non-crystalline Al$_2$O$_3$ with 7.2 F atoms per square nanometre, reaction Al* + 3 F* + Sn(acac)2(g) → Al vacancy + AlF2(acac)(g) + SnF(acac)(g) at a top Al atom (originally bonded to 2 O and 2 F), 1.11 nm² supercell by ωB97M-V//r2SCAN+rVV10 (remark: r2SCAN+rVV10 missed its lab check on which materials etch; one patch of a glass that a learned potential made; the surface is metastable, as it has a lower form) -> overall reaction energy per atom removed 1.80 eV
periodic bulk crystal of ZnF$_2$ (space group P42/mnm), etch reaction ZnF2(s) + 2 CH3OH(g) → Zn(OCH3)2(g) + 2 HF(g) by r2SCAN+rVV10 -> overall reaction energy per atom removed 3.63 eV
F-terminated m-ZrO$_2$($\bar{1}$11) (18.0 F nm⁻²), reaction Zr* + 4 F* + 3 HBr(g) → Zr vacancy + ZrFBr3(g) + 3 HF(g) at a top Zr atom (originally bonded to already come out onto the surface, 6.4 Å from its site, and has 6 F), for a reconstructed variant of the surface, lateral cell area 1.33 nm² by rev-vdW-DF2//r2SCAN+rVV10 (remark: r2SCAN+rVV10 missed its lab check on which materials etch; the surface has many rebuilt forms, and lower ones may exist; the surface is metastable, as it has a lower form) -> overall reaction energy per atom removed 2.67 eV
5-fold site of α-AlF$_3$(01$\bar{1}$2), reaction Al* + 3 F* + 2 NH3(g) → Al vacancy + AlF3(NH3)2(g) at a top Al atom (originally bonded to 5 F), 1.92 nm² supercell by ωB97M-V//r2SCAN+rVV10 (remark: not checked against measurements) -> overall reaction energy per atom removed 2.75 eV
Ru(0001) slab with an adatom, reaction Ru* + 3 Hhfac(g) → Ru(hfac)3(g) + 1.5 H2(g) at the added Ru atom (originally bonded to 3 Ru), 1.57 nm² supercell by rev-vdW-DF2//r2SCAN+rVV10 (remark: not checked against measurements; its electronic state is in doubt) -> overall reaction energy per atom removed -1.01 eV
LaF$_3$(0001) slab, reaction La* + 3 F* + Al(CH3)3(g) → La vacancy + LaF2(CH3)(g) + AlF(CH3)2(g) at a top La atom (originally bonded to 9 F), 1.33 nm² supercell by rev-vdW-DF2//r2SCAN+rVV10 (remark: r2SCAN+rVV10 missed its lab check on which materials etch) -> overall reaction energy per atom removed 6.04 eV
bulk CuI (space group F-43m), etch reaction CuI(s) + CO(g) → CuI(CO)(g) by ωB97M-V//r2SCAN+rVV10 (remark: only r2SCAN+rVV10 has a lab check's verdict) -> overall reaction energy per atom removed 1.03 eV
periodic bulk crystal of MgF$_2$ (space group P42/mnm), etch reaction MgF2(s) + 2 NH3(g) → MgF2(NH3)2(g) by ωB97M-V//r2SCAN+rVV10 (remark: only r2SCAN+rVV10 has a lab check's verdict) -> overall reaction energy per atom removed 1.97 eV
δ-ZnCl$_2$ (100) slab, reaction Zn* + 2 Cl* + 2 NMe3(g) → Zn vacancy + ZnCl2(NMe3)2(g) at a top Zn atom (originally bonded to 4 Cl), 1.82 nm² supercell by HSE06-D3(BJ)//r2SCAN+rVV10 (remark: not checked against measurements) -> overall reaction energy per atom removed 0.56 eV
fluorinated β-Ga2O3(010), with 11.6 F per nm², reaction Ga* + 3 F* + 3 Al(CH3)3(g) → Ga vacancy + Ga(CH3)3(g) + 3 AlF(CH3)2(g) at a top Ga atom (originally bonded to 3 F and 2 O), 1.37 nm² cell by RPBE//r2SCAN+rVV10 (remark: r2SCAN+rVV10 missed its lab check on which materials etch; the surface is metastable, as it has a lower form) -> overall reaction energy per atom removed -1.10 eV
HfF4(100), reaction Hf* + 4 F* + pyridine(g) → Hf vacancy + HfF4(py)(g) (py = pyridine) at a top Hf atom (originally bonded to 6 F), 1.52 nm² cell by r2SCAN+rVV10 (remark: not checked against measurements) -> overall reaction energy per atom removed 2.45 eV
MgCl$_2$(10$\bar{1}$4) slab, reaction Mg* + 2 Cl* + 2 THF(g) → Mg vacancy + MgCl2(THF)2(g) at a top Mg atom (originally bonded to 5 Cl), 1.56 nm² supercell by RPBE//r2SCAN+rVV10 (remark: not checked against measurements) -> overall reaction energy per atom removed 0.41 eV